First-principles data

Crystal  Space group  Functional  Result
Cs2Ag4CdFe6F26  R-3m  r2SCAN  incompressibility 46 GPa
Mg4Si2O7(OH)2·H2O  Cm  r²SCAN+rVV10  formation enthalpy -2.45 eV/atom